Computed values

perovskite potassium vanadium trifluoride
functional: RPBE
remark: not the ground state
largest local magnetic moment (spin contribution): 2.759 Bohr magnetons